cubic Cs<sub>4</sub>IF<sub>3</sub> (#221) by DFT (r2SCAN) (remark: doubtful: the cell and its end members may not have kept one structure) => energy of mixing from CsF and CsI in the Fm-3m structure 273.4 meV/atom